Simulation summary

| Compound | Case | Theory | Wiberg bond order between the central Ge and the leaving Cl | IAO-derived charge of the germanium center [e] | Partial charge on the leaving chlorine from intrinsic atomic orbital analysis [e] |
|---|---|---|---|---|---|
| the second transition state in the aqueous cleavage of the Ge-Cl bond of Ge(OH)3-Cl by F⁻ | 3 further explicit waters, etchant at 1 mol/L, associative path; at this point: Ge-Cl breaks | ωB97M-V/SMD//B3LYP-D4 | 0.20 | 1.76 | -0.73 |
| the second transition state in the aqueous cleavage of the Ge-Cl bond of Ge(OH)3-Cl by HF with H3O⁺ | 3 further explicit waters, etchant at 1 mol/L, its parts already together, associative path; at this point: Ge-Cl breaks | ωB97M-V/SMD//B3LYP-D4 | 0.10 | 1.84 | -0.75 |